In the lab, GaPO4 (P3121) shows a formation enthalpy of -1413 kJ/mol (trigonal).
Task: estimate the LDA result for quartz-type GaPO₄ (remark: doubtful: it includes the strain energy of another functional's geometry).
Answer: formation enthalpy -2.31 eV per atom

Q: What does PBEsol give for β-NaS (remark: doubtful)?
A: The m_h* (harmonic average over directions) is 0.893 m₀.

Q: What does LAK give for Ti₈Si₅Ge₃ (Pm) (+2% [010] uniaxial strain)?
A: The calculated E_g is 0.00 eV.

Task: estimate the PBE result for PtBe₁₂ (I4/mmm) (+1.5% [001] uniaxial strain).
Answer: mean transverse normal strain -0.140 %